Calculated properties

Calculations on the reaction RuCpEt(CO)2 → Ru(C5H5)(CO)2* + Et* (RuCpEt(CO)2 = dicarbonyl(cyclopentadienyl)(ethyl)ruthenium) on pristine Cu(111) (lateral cell area 0.88 nm², under 10 Pa of gas) with transition-state theory on r2SCAN+rVV10 (remark: this method missed its lab check on sticking probabilities; a lower path may exist; the saddle may be that of another motion) yield a log10 of the frequency factor for reaction of the adsorbed molecule in s⁻¹ at 250 °C of 12.9, a log10(k/s⁻¹) from the adsorbed state at 250 °C of 4.2, a base-10 logarithm of the reverse rate coefficient in s⁻¹ at 250 °C of -4.4 and a log10(forward TOF / s⁻¹) at 250 °C, without the back reaction of -1.3.
Calculations on bis(ethylcyclopentadienyl)ruthenium adsorbed on hydroxylated monoclinic HfO2(-111) surface with 2.3 terminal and 2.3 bridging OH groups per nm² (lateral cell area 1.31 nm², under 10 Pa of gas) with transition-state theory on optB88-vdW//r2SCAN+rVV10 (remark: not checked against measurements) yield a lg θeq for molecular adsorption at 250 °C, with no reactions considered of -3.5.
With optB88-vdW//r2SCAN+rVV10, we obtain for tricarbonyl(trimethylenemethane)ruthenium adsorbed on a full inhibitor layer of p-toluidine (bound by toluidine → C7H8N* + ½ H2; 1.9 per nm²) on pristine Ru(0001) (1.57 nm² periodic slab model) (remark: not checked against measurements; it binds more strongly between the inhibitors) a molecular E_ads, negative for exothermic adsorption of -0.63 eV.
With rev-vdW-DF2//r2SCAN+rVV10, we obtain for the reaction RuCpEt(CO)2 → Ru(C5H5)Et(CO)* + CO* (RuCpEt(CO)2 = dicarbonyl(cyclopentadienyl)(ethyl)ruthenium) at a full inhibitor layer of aniline (bound by aniline → C6H6N* + ½ H2; 4.5 per nm²), less one molecule per cell, on clean TiN (100) facet (1.78 nm² periodic slab model) (remark: not checked against measurements; from a constrained structure, not a true saddle) a ΔE‡ relative to the separated reactants of 1.58 eV, a surface reaction barrier starting from the adsorbed state of 2.15 eV and a shift of the transition-state energy by the inhibitor, inhibited less uninhibited surface, each at its best site of 1.77 eV.
With optB88-vdW//r2SCAN+rVV10, we obtain for MoO2Cl2 adsorbed on a full inhibitor layer of butylphosphonic acid (bound by BuPO3H2 → PC4H10O3* + H*; 2.8 per nm²), less one molecule per cell, on wurtzite CoO(0001) with 5.7 bridging OH per nm² (a model of native cobalt oxide) (1.40 nm² periodic slab model) (remark: not checked against measurements; includes a rearrangement of the surface; this method nearly closes the oxide's gap) a molecular E_ads, negative for exothermic adsorption of -2.11 eV.
With r2SCAN+rVV10, we obtain for the reaction O-H* + MoCl5 → O-MoCl4* + HCl at a full inhibitor layer of (dimethylamino)trimethylsilane (bound by SiMe3(NMe2) + H* → SiC3H9* + C2H7N; 2.5 per nm²) on (101) face of α-cristobalite (SiO2) bearing 4.9 single silanol groups per square nanometer (1.63 nm² periodic slab model) a net Bader charge of the reacting O atom at the TS of -1.39 e, a net Bader charge of the reacting H atom at the TS of 0.47 e, a net Bader charge of the reacting Mo atom at the TS of 2.19 e and a net Bader charge of the reacting Cl atom at the TS of -0.40 e.
With transition-state theory on optB88-vdW//r2SCAN+rVV10, we obtain for the reaction MoCl4* + H2 → MoHCl3* + HCl on disordered RuO2 layer on Ru(0001), with 3.8 OH per nm² (a model of ruthenium's native oxide), carrying the product of MoCl5 → MoCl4* + Cl* (lateral cell area 1.57 nm², under 10 Pa of gas) (remark: not checked against measurements; its electronic state is in doubt; one patch of a glass that a learned potential made; the precursor's own reaction is doubtful) an Ea for desorption of the gaseous product (Arrhenius, 250 °C) of 0.76 eV and a log10(k_des/s⁻¹) of the gaseous product at 250 °C of 8.8.
With transition-state theory on rev-vdW-DF2//r2SCAN+rVV10, we obtain for tetrakis(dimethylamido)hafnium adsorbed on a full inhibitor layer of octylphosphonic acid (bound by OctPO3H2 + NH2* → PC8H18O3* + NH3; 4.3 per nm²) on amorphous Si3N4 with 4.3 NH2 and 4.3 NH per nm² (1.16 nm² cell, gas at 10 Pa) (remark: not checked against measurements; one patch of a glass that a learned potential made; the slab has a lower form; with estimated vibrations) a lg θeq for molecular adsorption at 250 °C, with no reactions considered of -11.1.
Calculations on MoO2Cl2 adsorbed on a full inhibitor layer of 1-octanethiol (bound by OctSH → C8H17S* + ½ H2; 5.9 per nm²), less one molecule per cell, on pristine Mo(110) (1.54 nm² periodic slab model) with transition-state theory on optB88-vdW//r2SCAN+rVV10 (remark: not checked against measurements; it binds more strongly between the inhibitors; the adsorbed precursor has a lower state, perhaps behind a barrier; the reference layer relaxed to a lower form; with estimated vibrations) yield an activation energy of non-dissociative desorption at 400 °C (Arrhenius) of 0.62 eV, a log10(k_des/s⁻¹) for molecular desorption at 250 °C of 10.4, a log10(k_des/s⁻¹) for molecular desorption at 400 °C of 11.8 and a log10(k_des/s⁻¹) for molecular desorption at 550 °C of 12.6.
Calculations on the reaction MoOCl4 → MoOCl3* + Cl* (opening one of the surface's Si-Si bonds) on Si(110) at 1 ML H coverage (one H on every top-layer Si) (1.25 nm² periodic slab model) with rev-vdW-DF2//r2SCAN+rVV10 (remark: not checked against measurements; a structure isn't fully relaxed; the path runs on past a lower product) yield a ΔE_rxn (separated reactants → adsorbed products) of 0.42 eV.
Calculations on the reaction Ru(tmm)(CO)3 → Ru(tmm)(CO)2* + CO* (Ru(tmm)(CO)3 = tricarbonyl(trimethylenemethane)ruthenium) on W(110) + (2×1)-O(3-fold hollow) at θ = 1/2 (lateral cell area 1.13 nm², under 10 Pa of gas) with transition-state theory on r2SCAN+rVV10 (remark: this method missed its lab check on sticking probabilities; a bond of the adsorbed molecule is much longer than in the gas; a lower path may exist; a lower, reacted state exists; the saddle may be that of another motion) yield an Arrhenius activation energy for reaction from the adsorbed state (250 °C) of 0.28 eV, a log10 of the frequency factor for reaction of the adsorbed molecule in s⁻¹ at 250 °C of 13.0, a log10(k/s⁻¹) from the adsorbed state at 250 °C of 10.2 and a log10(forward TOF / s⁻¹) at 250 °C, without the back reaction of 4.2.
With optB88-vdW//r2SCAN+rVV10, we obtain for the reaction Si-H* + Hf(MeCp)2Me(OMe) → Si-OMe* + HfH(MeCp)2Me (Hf(MeCp)2Me(OMe) = methoxo(methyl)bis(methylcyclopentadienyl)hafnium) on SiC (4H polytype, (0001) surface, one H bound to each top Si) (0.98 nm² periodic slab model) (remark: not checked against measurements; on the hexagonally stacked one of this polytype's two terraces) a ΔE_rxn (separated reactants → adsorbed products) of -0.37 eV, a ΔEr for non-interacting reactants going to non-interacting products of 0.52 eV and a reaction energy for desorption of the gaseous product of 0.89 eV.